We ran rev-vdW-DF2 on the band of the O-H stretch of weakly hydrogen-bonded OH bonded to Si (the lower in wavenumber of 2 such; one mode per cell) at the reacting site before the step O-H* + Hf(MeCp)2Me(OMe) → O-Hf(MeCp)2(OMe)* + CH4 on α-cristobalite SiO2(101) slab bearing 4.9 single silanols (≡Si-OH) per square nanometer of surface (simulation cell of 1.6 nm²) (remark: such values missed their lab check in r2SCAN+rVV10) and found that its ν̃_harm is 3540 cm⁻¹.